First-principles data

Task: estimate the r2SCAN+rVV10 result for a C atom (in C6H16N2Zr; bonded to 3 H and C; one of 2 alike) of the adsorbed product of the step O-H* + O-Zr(NEtMe)3* → (O)2Zr(NEtMe)2* + HNEtMe (earlier: Zr(NEtMe)4 binds at O-H and loses NEtMe as HNEtMe) on hydroxylated hexagonal La2O3(0001) surface at a coverage of 10.0 OH nm⁻² (areal coverage of 0.83 per square nanometer) (remark: one of several forms of this termination; the surface is metastable, as it has a lower form; the product may have lower forms).
Answer: bond length C-H 1.09 Å, bond length C-C 1.53 Å and height above the adsorbate-free surface's top heavy atom 2.6 Å

Q: What does r2SCAN+rVV10 give for a C atom (in C5H14NSi; bonded to 3 H and Si; one of 3 alike) of reacted SiMe3(NMe2) (split into C5H14NSi (on Ti) and H (on Ti)) on bare Ti(0001) (coverage 0.84 per nm²) (remark: other products may be lower)?
A: The bond length C-H is 1.09 Å, the bond length C-Si is 1.87 Å and the height above the adsorbate-free surface's top heavy atom is 5.3 Å.

Q: What does r2SCAN+rVV10 give for a C atom (in C13H17HfO; bonded to 3 H and O) of reacted Hf(MeCp)2Me(OMe) (split into C13H17HfO (on O) and CH3 (on Cu)) on clean Cu2O(111) surface (areal coverage of 0.81 per square nanometer) (remark: another termination may be more stable; the surface is metastable, as it has a lower form; includes a rearrangement of the slab; other products may be lower)?
A: The bond length C-H is 1.10 Å, the bond length C-O is 1.40 Å and the height above the adsorbate-free surface's top heavy atom is 2.3 Å.

Q: What does r2SCAN+rVV10 give for a C atom (in C9H17N2Zr; bonded to H, 2 C and Zr; one of 5 alike) of the adsorbed product of the step O-H* + ZrCp(NMe2)3 → O-Zr(C5H5)(NMe2)2* + HNMe2 on surface-hydroxylated m-HfO2(001) (7.6 OH_br/nm²) (areal coverage of 0.95 per square nanometer) (remark: the product may have lower forms)?
A: The bond length C-H is 1.08 Å, the bond length C-C is 1.41 Å, the bond length C-Zr is 2.58 Å and the height above the adsorbate-free surface's top heavy atom is 2.8 Å.

Q: What does r2SCAN+rVV10 give for a C atom (in C2H5O; bonded to 2 H, O and C) of the adsorbed product of the step OH* + EtOH → OEt* + H2O on hydroxylated SnO2(110) surface of rutile carrying 4.7 terminal plus 4.7 bridging OH per nm² (areal coverage of 0.78 per square nanometer) (remark: the product may have lower forms)?
A: The bond length C-H is 1.09 Å, the bond length C-O is 1.44 Å, the bond length C-C is 1.51 Å and the height above the adsorbate-free surface's top heavy atom is 1.1 Å.

Task: estimate the r2SCAN+rVV10 result for a C atom (in C4H12NSi; bonded to 3 H and Si; one of 2 alike) of reacted SiMe3(NMe2) (split into C4H12NSi (on C) and CH3 (on C)) on bare diamond(100), with symmetric dimers (2×1) (areal coverage of 0.99 per square nanometer) (remark: other products may be lower).
Answer: bond length C-H 1.09 Å, bond length C-Si 1.88 Å and height above the adsorbate-free surface's top heavy atom 3.2 Å

Task: estimate the r2SCAN+rVV10 result for a C atom (bonded to H, O and 2 C; one of 4 alike) of intact adsorbed Hf(OiPr)4 on a-SiO2 with OH coverage of 4.1 nm⁻² (areal coverage of 0.34 per square nanometer) (remark: one small patch, and a learned potential made the glass; the surface is metastable, as it has a lower form; at best metastable, as a reacted form is lower).
Answer: bond length C-H 1.10 Å, bond length C-O 1.42 Å, bond length C-C 1.52 Å and height above the adsorbate-free surface's top heavy atom 2.5 Å

Task: estimate the r2SCAN+rVV10 result for a C atom (bonded to 2 H, C and S) of intact adsorbed EtSH on bare zinc-blende ZnS(110) (coverage 0.82 per nm²).
Answer: bond length C-H 1.09 Å, bond length C-C 1.51 Å, bond length C-S 1.83 Å and height above the adsorbate-free surface's top heavy atom 2.3 Å